Computed values

(001)-oriented orthorhombic CoNi2Si6 surface (No. 71), 22.6 Å thick layer | DFT-LDA | work function φ: 4.9 eV